First-principles data

Within PET-MAD-S 1.6 (machine-learned potential), RaCaScSbO6 (F-43m, cubic) (remark: doubtful: the cell and its end members may not have kept one structure) is found to have an energy of mixing ΔE_mix (reference states: Ra2ScSbO6 and Ca2ScSbO6, both in space group Fm-3m) of 23.46 meV/atom.